Simulation summary

r²SCAN+rVV10 gives the etch step *OH + *OH → *O + H2O(g) (H2O forming from OH and a neighbouring OH; once the site has reacted with 2 HCl) on bare β-Ga2O3(010) slab (cell area 1.37 nm²) (remark: the saddle covers only a later part of the step; the surface is metastable, as it has a lower form) a O-H distance at the transition state (a bond that the reaction forms) of 1.03 Å, an oxygen–hydrogen separation in the transition state for the bond that breaks of 1.58 Å, a transition-state O-Ga bond length, shorter of the two bonds broken of 1.98 Å and a transition-state O-Ga bond length, longer of the two bonds broken of 3.66 Å.